{"formula": "Cs2AuCuSeS", "sg": "P1", "xc": "vdW-DF-cx", "cell volume per atom [Å3/atom]": 35.5}
{"formula": "monoclinic RbK2Tl3I6", "sg": "C2/m, No. 12", "xc": "r²SCAN", "cell volume per atom [Å3/atom]": 45.4}
{"formula": "tetragonal Cs2GeF2Br4", "sg": "I4/mmm, No. 139", "xc": "HSE06", "cell volume per atom [Å3/atom]": 34.0}
{"formula": "hexagonal Nb4Co6SiGe", "sg": "P-6m2, No. 187", "xc": "PBEsol", "cell volume per atom [Å3/atom]": 12.6}
{"formula": "cubic Ta3Ir", "sg": "Pm-3n, No. 223", "xc": "PBEsol", "cell volume per atom [Å3/atom]": 16.7}
{"formula": "hexagonal Ca3CuGa3Sn2", "sg": "P-62m, No. 189", "xc": "PET-MAD-S 1.6 (machine-learned potential)", "cell volume per atom [Å3/atom]": 22.7}
{"formula": "tetragonal InAsO4", "sg": "I41/amd, No. 141", "xc": "r²SCAN", "cell volume per atom [Å3/atom]": 12.2}
{"formula": "YNb2Ge2", "sg": "Fmmm", "xc": "PBEsol", "remark": "doubtful: it relaxed to a cell whose proportions differ from the given one's by over 8%", "cell volume per atom [Å3/atom]": 19.0}